First-principles data

## C54 TiSi2 (Fddd), (010) surface, 8.2 Å film
DFT-PBEsol results
surface energy γ: 2.17 J m⁻²

## ZnSiO₃ (Imm2, #44)
PBEsol0 results
calculated largest Eg near the Fermi energy: 5.186 eV
calculated highest occupied to lowest unoccupied eigenvalue gap: 5.186 eV

## BiNaS₂(010) surface (Fdd2, #43), 11.6 Å film
DFT-PBEsol results
surface energy γ: 0.32 J m⁻²

## GaInTe₂(112̄0) surface (R3̄m, #166), 6.3 Å film
DFT-PBEsol results
work function: 4.36 eV

## eta-TiNi3 (P63/mmc), (0001) surface, 18.5 Å film
DFT-r2SCAN results
remark: doubtful: it includes the strain energy of another functional's geometry
surface energy γ: 2.33 J m⁻²

## B1 ZrN
DFT-PBE results
electronic DOS in a window of about ±0.4 eV centered on the Fermi energy: 0.305 states/eV per atom

## TaMoS₂Se₂ (P3m1, #156), neutral molybdenum vacancy, 24-atom cell, from the pure elements
WC results
remark: doubtful: it includes the strain energy of another functional's geometry
ΔEf: 5.41 eV

## HfSSe (C2/m, #12), sheet, 5 layers
DFT (LDA) results
valence band maximum below the vacuum level: 5.92 eV

## Al₅Ga₃As₈ (P3m1, #156), neutral oxygen interstitial, 48-atom cell, from the pure elements
SevenNet-0 (machine-learned potential) results
ΔEf: -1.23 eV

## Ge₃Si (P3m1, #156), neutral silicon-on-germanium antisite (site 3 of 9), 36-atom cell, Ge-rich
DFT (LDA) results
ΔEf: -0.10 eV

## wurtzite-derived ZnSiN₂(100) surface, 10.5 Å film
DFT-PBE results
remark: doubtful: it includes the strain energy of another functional's geometry
surface energy γ: 1.91 J m⁻²

## Pt₂GeSi (Pmc2₁, #26)
DFT (LDA) results
electronic DOS in a window of about ±0.2 eV centered on the Fermi energy: 0.248 states/eV per atom

## rutile HfO₂(001) surface, 11.2 Å film
DFT-r2SCAN results
remark: doubtful: it includes the strain energy of another functional's geometry
surface energy γ: 2.21 J m⁻²

## Sc₂LuN₃ (P3̄m1, #164)
DFT-PBEsol results
mean atomic volume: 11.8 Å^3/atom

## Hf3GeSe6S2, sheet
PET-OMAD-S (machine-learned potential) results
remark: doubtful: the cell and its end members may not have kept one structure
enthalpy of mixing from the two-dimensional end members Ge₂Se₃S and Hf₂Se₃S of the same structure type: 24.50 meV per atom

## ZnHgS₂ (P3m1, #156)
DFT-PBEsol results
heat of formation: -0.46 eV per atom